r2SCAN+rVV10 gives a T-phase (P42/nmc) Hf0.5Zr0.5O2 (100) film with 16 layers of metal ions and vacuum on both sides (indices based on a 3.6 × 3.6 × 5.2 Å unit cell, layered Hf/Zr ordering, bare surfaces) (remark: not checked against measurements) a cation layer 1 effective coordination number (layers numbered from the surface, mean of top and bottom) of 5.6, a cation layer 2 effective coordination number (layers numbered from the surface, mean of top and bottom) of 6.6, a cation layer 3 effective coordination number (layers numbered from the surface, mean of top and bottom) of 6.1, a cation layer 4 effective coordination number (layers numbered from the surface, mean of top and bottom) of 6.65, a cation layer 5 effective coordination number (layers numbered from the surface, mean of top and bottom) of 6.35 and a cation layer 6 effective coordination number (layers numbered from the surface, mean of top and bottom) of 6.7.
r2SCAN+rVV10 gives a free-standing (100) film of 6 cation layers cut from monoclinic (P21/c) ZrO2 (bare) (remark: not checked against measurements) a cation layer 1 effective coordination number (layers numbered from the surface, mean of top and bottom) of 5.2, a cation layer 2 effective coordination number (layers numbered from the surface, mean of top and bottom) of 6.7 and a cation layer 3 effective coordination number (layers numbered from the surface, mean of top and bottom) of 6.7.
r2SCAN+rVV10 gives an unsupported (010) nanosheet comprising 4 cationic layers of antipolar Pbca-HfO2 (10.0 x 5.2 x 5.0 Å reference cell for hkl, uncovered surfaces) (remark: not checked against measurements; it may have no barrier to the lower form; only metastable) a cation layer 1 effective coordination number (layers numbered from the surface, mean of top and bottom) of 5.2 and a cation layer 2 effective coordination number (layers numbered from the surface, mean of top and bottom) of 6.7.